Calculated properties

Formula, Space group, Case, Theory, Result
BaNbNiAs₂, "I4̄m2, no. 119", "neutral point defect Va_Ba, 25-atom supercell", r2SCAN, density of electronic states g(E) within roughly 0.4 eV on either side of the Fermi level 0.557 states/eV per atom
PdCr₂Te₄, "I4₁/amd, no. 141", "point defect Mn_Cr, site fraction 1/8", r2SCAN, density of electronic states g(E) within roughly 0.4 eV on either side of the Fermi level 0.473 states/eV per atom; spin polarization around the Fermi energy -3.47 %; total spin moment per cell 22.59 μ_B; highest spin moment of any atom 3.798 μ_B
alpha-Ti, P63/mmc, -, r2SCAN+SOC, density of electronic states g(E) within roughly 0.4 eV on either side of the Fermi level 1.170 states/eV per atom
Mg₂ScCu, "P4mm, no. 99", "neutral point defect Cu_Sc, 32-atom supercell", OFR2, density of electronic states g(E) within roughly 0.4 eV on either side of the Fermi level 0.575 states/eV per atom